DFT results

r2SCAN predicts that Ti<sub>4</sub>C<sub>3</sub>N in R-3m, rhombohedral has a volume of 10.0 Å³ per atom.
r2SCAN+U predicts that BaNi<sub>2</sub>F<sub>6</sub> in P-31m, trigonal has a bulk modulus of 72 GPa.
r2SCAN gives the (100) surface of ReCoBe in Imma a surface energy of 3.13 J/m².
r2SCAN+DMFT at 600 K with a fixed double counting, paramagnetic gives FeCo in Fd-3m a paramagnet's gap by DMFT of 0.0 eV, a largest instantaneous local moment along one axis by DMFT of 2.43 μB and a paramagnet's largest lasting local moment along one axis by DMFT of 1.96 μB. Measurements on FeCo (phase not stated) find a band gap of 0 eV (metallic, no gap).
r2SCAN predicts that a (1 0 0)-oriented surface of PZT 75/25 (Pb<sub>4</sub>Zr<sub>3</sub>TiO<sub>12</sub>) in Pm, monoclinic has a surface energy of 0.94 J/m².
r2SCAN gives Ba2P2O7 in Pnma a magnetic moment of 0.00 μB per atom.
HSE06 predicts that SrMgH<sub>4</sub> in Cmc2<sub>1</sub>, orthorhombic has a calculated least direct gap of 4.25 eV.
r2SCAN predicts that TaVO<sub>4</sub> in I4<sub>1</sub>md, tetragonal has a shear modulus of 108 GPa and a Young's modulus of 280 GPa.